additional C atom in a-Ta36Si14N50, in one cell, at the highest saddle of the easiest endless path, with nearby atoms N 1.37, Ta 2.05, Ta 2.15, Ta 2.43 Å away, without zero-point energy
functional: RPBE on rescaled r2SCAN geometries
remark: not checked against measurements; a most stable site has a host atom moved to another place, and a lower one may have been missed; for H in metallic glasses such barriers are mostly above the measured ones; a learned potential made the glass
diffusivity activation energy (Ea): 3.30 eV

amorphous In-Ga-Zn-O (In:Ga:Zn = 2:3:1), O atom (neighbours Ga at 1.84 Å (which has 4 O), Ga at 1.87 Å (4 O), In at 2.17 Å (5 O); 2.86 Å from the defect) at an O vacancy (charge +2; the missing O was bonded to 2 Ga and 1 Zn; nearest metals Zn at 2.2 Å, In at 2.5 Å, Ga at 2.7 Å, Ga at 3.0 Å and Zn at 3.2 Å)
functional: LAK on r2SCAN geometries
remark: such values missed their lab check; a learned potential made the glass
¹⁷O C_Q: 4.89 MHz
electric field gradient asymmetry parameter: 0.42

a single Ta adatom at an A step (with a square microfacet) of Al(111)
functional: r2SCAN+rVV10
remark: this method missed its lab check on metal adatoms; one such structure, met by chance
adsorption energy of the atom from vacuum, after it has incorporated into or reconstructed the surface: -8.700 eV

α-AlF3(01-12) with one added AlF3 unit, reaction Al* + en(g) → Al(en)* (en = ethylenediamine) at the added Al atom (originally bonded to 5 F), 1.92 nm² cell
functional: rev-vdW-DF2//r2SCAN+rVV10
remark: not checked against measurements
reaction energy of the ligand's uptake: -2.92 eV

Cu2Al3 in P-3m1, freestanding NW (wire axis ∥ [2-1-10], D = 1.16 nm), 30 atoms per repeat, as Al18Cu12, 300 K, current along the wire
functional: PBEsol on rescaled r2SCAN geometries
remark: not checked against measurements; functionals differ widely on its moments
ballistic conductance at -0.2 eV relative to the Fermi level: 8.21 G₀
ballistic conductance at -0.1 eV relative to the Fermi level: 7.91 G₀
ballistic conductance at +0.1 eV relative to the Fermi level: 8.83 G₀
ballistic conductance at +0.2 eV relative to the Fermi level: 8.68 G₀

gaseous SnOCl, name: chlorooxotin
functional: binary-encounter-Bethe (BEB) theory on G0W0 levels//ωB97X-D3(BJ)
remark: not checked against measurements
kiz (Maxwellian, Te = 2 eV): 2.2e-16 m³/s
kiz (Maxwellian, Te = 3 eV): 2e-15 m³/s
kiz (Maxwellian, Te = 5 eV): 1.3e-14 m³/s
kiz (Maxwellian, Te = 10 eV): 6.6e-14 m³/s

a free-standing (110) film of 6 cation layers cut from rutile (P42/mnm) TiO2, 2×1 cell, bare, doped with 1 Sr for Ti and 1 O vacancy per 38 Å² cell, dopants in the middle layers
functional: r2SCAN on r2SCAN+rVV10 geometries
remark: not checked against measurements
solution energy (taking up rock-salt SrO and giving off rutile TiO2): 1.017 eV per Sr
magnitude of the change in the vacuum-level step ΔE_vac due to doping: 0.53 eV

amorphous HfO2 with 6.7 OH groups/nm², Cl atom (bonded to Al, and to Hf of the surface) of intact adsorbed AlMeCl2, coverage 0.84 per nm²
functional: r2SCAN on r2SCAN+rVV10 geometries
remark: one small patch, and a learned potential made the glass; partly dissociated, with a bond stretched by over 18%
net Bader charge of the chlorine atom in the ground state: -0.77 e
net Bader charge of the core-ionized chlorine atom, core-hole charge included: 0.00 e
number of electrons gained by the adsorbate on core-hole formation from Bader analysis, which overestimates the charge transfer: 0.17

c-indium sesquioxide, (V_O + V_In) complex, on the In site with 6 O neighbours at a mean 2.19 Å, net spin 1 μB at charge +2 and 0 μB at charge +1
functional: hybrid DFT (HSE06)
remark: one charge is never the lowest (negative U); a lower electronic state was found; such values missed their lab check
energy released on relaxing charge state +2 from the equilibrium geometry of charge state +1 to its own: 1.41 eV
S (q = +2, from the q = +1 geometry): 41
ħω_eff, charge state q = +2, along the +2/+1 configuration coordinate: 31 meV
energy released on relaxing charge state +1 from the equilibrium geometry of charge state +2 to its own: 1.44 eV
S (q = +1, from the q = +2 geometry): 44
ħω_eff, charge state q = +1, along the +2/+1 configuration coordinate: 30 meV

amorphous oxide of Ga and Zn in the atomic ratio 1:5, Zn atom (bonded to 4 O; 3.02 Å from the defect) at an O vacancy holding two H (charge +2; as one H on metal and a hydroxyl; the missing O was bonded to 4 Zn; nearest metals Zn at 1.9 Å, Zn at 2.0 Å, Zn at 2.4 Å, Zn at 2.7 Å and Zn at 3.5 Å)
functional: DFT (r2SCAN)
remark: not checked against measurements; a learned potential made the glass; without the cell's charged background, about 0.2 eV higher per unit of positive charge; with the core hole its sign may differ
initial-state Zn 1s core-level binding energy shift relative to the Zn average in the defect-free film: 0.06 eV
Zn 1s BE shift (initial state only, same atom, defective minus pristine): 0.15 eV

the first transition state in the aqueous cleavage of the Si-O bond of SiH(CH3)2-OSiH3 (a cluster model of a silylated oxide or low-k film) by acid hydrolysis with H3O⁺, 3 further explicit waters, etchant at 1 mol/L, associative path; at this point: Si-O forms and 2 H transfers
functional: ωB97M-V/SMD//B3LYP-D4
WBI(Si–O_leaving): 0.45
intrinsic atomic orbital (IAO) charge on the Si center: 1.34 e
IAO atomic charge on the departing O atom: -0.88 e
Wiberg index of the developing Si···O bond: 0.24

β-Si3N4(0001) with 6.0 NH2 and 6.0 NH per nm², reaction N-H* + Al(OiPr)3 → N-Al(OiPr)2* + iPrOH (first ligand exchange), 1.50 nm² cell
functional: HSE06-D3(BJ)//r2SCAN+rVV10
remark: r2SCAN+rVV10 missed its lab check on barriers; the path ends above the lowest product, and the step's own rise may be far lower
effective activation barrier E_eff (maximum height of any state above any preceding state, desorption included): 2.24 eV

niobium subnitride in P-31m, added Al atom, having taken the site of one N, which it pushed off
functional: DFT (r2SCAN)
q_Bader(Al): 0.48 e
local magnetic moment on Al: 0 μ_B
Ω_rel: 18.3 Å3
closest Al-Nb contact: 2.38 angstrom
closest Al-N contact: 2.82 angstrom

titanium mononitride in Fm-3m, ordered substitutional alloy with Si occupying 1/8 of the Ti sites, neutral Ti7SiN8 cell of symmetry Fm-3m
functional: DFT (r2SCAN)
average cell edge a reduced to the host unit cell: 4.201 angstrom

substitutionally Hf-doped Zn2SnO4 (P4122) (6.25% of Zn sites, 1.5×10²¹ cm⁻³), periodic array of neutral dopants, site beside 6 O, at the undoped r2SCAN lattice, site symmetry 2, no spin-orbit coupling
functional: LAK on r2SCAN geometries
remark: not checked against measurements; another form is close in energy, and other methods may prefer it
EF − E_CBM: 1.828 eV

amorphous oxide of In and Zn in the atomic ratio 1:1, In atom (bonded to 5 O and 1 H; to 5 O without the defect; 1.93 Å from the defect) at interstitial H (charge -1; as H on metal; nearest metals Zn at 1.6 Å, In at 1.9 Å, Zn at 2.2 Å, In at 3.2 Å and In at 3.2 Å)
functional: DFT (r2SCAN)
remark: such values missed their lab check, which had only other elements; a learned potential made the glass; usually not the lowest form at this charge
¹¹⁵In nuclear quadrupole coupling constant (C_Q): -72 MHz
electric field gradient asymmetry parameter: 0.56

amorphous InGaZnO4 (cooled at 3 K/ps), O atom (bonded to 1 In, 2 Ga and 1 Zn; 3.79 Å from the defect) at an O vacancy with one H 3.4 Å away (charge -1; as H on metal; the missing O was bonded to 2 Ga and 2 Zn; the metals nearest to the vacant site are Zn at 1.3 Å, Zn at 1.6 Å, Ga at 2.3 Å, In at 2.8 Å and Ga at 3.2 Å)
functional: HSE06 on r2SCAN geometries
remark: such values missed their lab check; a learned potential made the glass; it may ionize in a larger cell; metals trap two of the electrons, and in HSE06 such forms are almost never as stable as charge +1; the sign means little, as η is near 1
¹⁷O C_Q: -3.20 MHz

gas-phase reaction Ir[MeC(NMe)2](CO)2 + O → Ir(CH3NC(CH2)NCH3)(CO)2 + OH, Me-amd: N,N'-dimethylacetamidinate
functional: transition-state theory with Eckart tunneling on ωB97M-V//ωB97X-D3(BJ)
remark: not checked against measurements; overstated, as the saddle lies below the reactants
base-10 logarithm of the high-pressure-limit probability of reaction per collision at 100 °C: -2.5
base-10 logarithm of the high-pressure-limit probability of reaction per collision at 200 °C: -2.9
base-10 logarithm of the high-pressure-limit probability of reaction per collision at 300 °C: -3.1
base-10 logarithm of the high-pressure-limit probability of reaction per collision at 400 °C: -3.2

reaction Al(C2H5)Cl* → Al(C2H5)* + Cl* on Al-terminated D023-ZrAl3(110)
functional: harmonic transition-state theory on RPBE//rev-vdW-DF2
200 °C forward rate constant, log10(k/s⁻¹): 11.7
300 °C forward rate constant, log10(k/s⁻¹): 11.8
400 °C forward rate constant, log10(k/s⁻¹): 12.0
log10 of the reverse rate constant in s⁻¹ at 300 °C, per site at unit coverages: 10.8

gallium(III) antimonide, (H_i + H_i) complex, charge 0, C1 but nearly Cs symmetry, local vibrational mode: the 2nd highest of 4, mainly a rattling of the whole H2 molecule
functional: DFT (r2SCAN)
remark: less sure, as it changed much with one k-point
ν_harm: 608 cm^-1
harmonic vibrational frequency of the doubly deuterated defect (both H → D): 432 cm^-1

perfect crystal of hcp Ru, pulled normal to (10-11) at 0 K with the lateral lattice held and no shear, in its smallest cell, which allows no slip
functional: DFT (r2SCAN)
average transverse stress at the stress maximum along the load axis, positive in tension: 22.8 GPa

the aqueous cleavage of the Si-O bond of SiF-O at a corner of the prism Si6O9, on the edge between its two triangles, whose other corners bear H (a cluster model of SiO2) by H3PO4, 3 further explicit waters, etchant at 1 mol/L, associative path
functional: r2SCAN-D4/SMD//B3LYP-D4
remark: this method missed its lab check
Gibbs free energy of the reactant complex relative to the separated reactants at 25 °C: 24.6 kJ mol⁻¹
G_rel of the 1st TS (forming Si–O bond, 25 °C, zero at separated reactants): 42.4 kJ mol⁻¹
G(first intermediate, adduct) − G(separated reactants) at 25 °C: 29.5 kJ mol⁻¹
relative Gibbs energy of TS2 (Si-O formation and H transfer, 25 °C, separated reactants = 0): 44.8 kJ mol⁻¹
Gibbs energy ΔG of the 2nd intermediate (addition complex) relative to the infinitely separated reactants at 25 °C: 41.9 kJ mol⁻¹
relative free energy ΔG of the adduct INT3 at 25 °C with the separated reactants as reference: 60.2 kJ mol⁻¹

amorphous oxide of In and Ga in the atomic ratio 1:2, O atom (bonded to 3 Ga at 1.84 to 2.00 Å), defect-free, quenched sample 8
functional: HSE06 on r2SCAN geometries
remark: such values missed their lab check; a learned potential made the glass
¹⁷O C_Q: 5.92 MHz

F-43m BAs host with oxygen incorporated at 1.56% of the arsenic lattice positions (5.7×10²⁰ cm⁻³), periodic array of neutral dopants, at the undoped r2SCAN lattice, site symmetry mm2, no spin-orbit coupling
functional: TASK on r2SCAN geometries
remark: not checked against measurements; another form is close in energy, and other methods may prefer it
calculated mean position of the second-lowest majority-spin-channel impurity band within the gap with respect to the valence-band top: 0.73 eV
calculated E − EV at the bottom of the second-lowest majority-spin in-gap impurity band: 0.57 eV
calculated upper band edge of the second-lowest majority-spin defect band in the gap, relative to the valence band top: 0.91 eV
fractional occupancy of the second-lowest impurity band in the band gap, majority spin: 0.0 %
O site projection of the second-lowest spin-majority in-gap defect band: 3 %
site-projected weight on the neighbors of O (second in-gap impurity band from the bottom, majority spin): 49 %

SiCl4 adsorbed on Si-terminated NiSi2(111) with 15.6 × 10¹⁴ atoms/cm² of predeposited Si, 1.15 nm² cell
functional: optB88-vdW//rev-vdW-DF2
remark: the same calculation in rev-vdW-DF2 missed its lab check on clean surfaces
energy of adsorption (negative = exothermic): -0.46 eV
change in adsorption energy relative to the clean surface (positive = weaker binding): 0.05 eV

GeO2/Ge(001) stack, Ge atom (bonded to 1 H at 1.51 Å, 1 O at 1.76 Å and 2 Ge at 2.43 to 2.45 Å; 0.9 Å into the Ge from the interface) in a stack
functional: r2SCAN ΔSCF on HSE06 geometries
remark: atoms' shifts narrowly missed their lab check; one small model of the interface
germanium 2p binding energy minus its average over the interior of the Ge layer: 0.38 eV

amorphous oxide of In and Ga in the atomic ratio 1:1, Ga atom (bonded to 4 O; 3.45 Å from the defect) at an O vacancy holding one H (charge -1; as H on metal; the missing O was bonded to 2 In and 2 Ga; nearest metals Ga at 2.3 Å, In at 2.3 Å, Ga at 2.5 Å, In at 2.7 Å and Ga at 2.8 Å)
functional: HSE06 on r2SCAN geometries
remark: such values missed their lab check; a learned potential made the glass; it may ionize in a larger cell; metals trap two of the electrons, and in HSE06 such forms are almost never as stable as charge +1
⁷¹Ga quadrupolar coupling constant C_Q: 20.3 MHz

wurtzite beryllia in P63mc, Mg_i
functional: r2SCAN with HSE06 band edges
remark: a lower state may be missing; the guest may have taken a host atom's site; the carriers may be the host's own
zero-phonon line (ZPL) for hole capture at q = 0: 6.41 eV
lattice relaxation energy for hole capture by the 0 charge state: 2.16 eV
mean phonon energy Eph for capture of a hole by the 0 charge state: 96 meV
lower bound on the Huang–Rhys factor S for hole capture in charge state 0: 22.4
ΔEb (classical, nonradiative hole capture, q = 0): 2.09 eV
photoluminescence linewidth at room temperature for recombination of a valence-band hole with the defect in charge state 0: 1.10 eV

H-covered rutile SnO2(110) at 3.1 H/nm², starting from the bare surface, reaction H(g) → H(surface), 1.29 nm² cell
functional: RPBE//r2SCAN+rVV10
remark: not checked against measurements; a rebuilt layer, which a real surface needn't reach; electrons probably enter the slab's conduction band, so it's sensitive to the cell and method; sensitive to the slab's thickness
mean energy of reaction for building up this coverage from zero: -3.28 eV

HCHO* → HCO* + H* on Ir(111) already carrying 2.9 × 10¹⁴ CH2CHCH2/cm², 1.03 nm² cell
functional: harmonic transition-state theory on rev-vdW-DF2
remark: this method missed its lab check on clean surfaces' barriers; the saddle is mainly another motion than the bond's breaking
200 °C forward rate constant, log10(k/s⁻¹): 11.8
300 °C forward rate constant, log10(k/s⁻¹): 11.9
400 °C forward rate constant, log10(k/s⁻¹): 12.0
log10 of the reverse rate constant in s⁻¹ at 300 °C, per site at unit coverages: 5.6

gas-phase reaction of Nb(N(CH3)2)5 with Si2H6 to form Nb(N(CH3)2)4(SiH3) and SiH3N(CH3)2
functional: ωB97X-D3(BJ)
first reactant's reacting Nb–N bond length: 2.03 angstrom
BO_Mayer(Nb–N) of the reacting bond in reactant 1: 0.93
Hirshfeld charge of Nb in the first reactant: 0.85 e
Si–Si distance of the second reactant's reacting bond: 2.33 angstrom
bond order (Mayer) of the second reactant's Si-Si bond involved in the reaction: 0.95
Hirshfeld charge of the reacting Si atom in the second reactant: 0.2 e

TaN/o-Hf0.5Zr0.5O2/TaN stack in short circuit ((001)-oriented Pca2_1 film, Ta-terminated (111) electrodes), 8 cation planes thick, ordered alloy, rock-salt TaN strained to fit the film, abrupt single-domain model, polarization counted from cubic fluorite, with 1/2 O removed and 1/2 N added for each outermost cation at its top interface, at the bottom electrode
functional: RPBE on r2SCAN+rVV10 geometries
remark: the same calculation in r2SCAN+rVV10 missed its lab check; an electrode reconstructed; a band edge is near the Fermi level in r2SCAN+rVV10, so carriers may spill into the film; electrons in the film probably pin an interface's barrier; includes any change in the interface's bonding
ΔΦB for electrons (P away from electrode − P toward electrode): -0.85 eV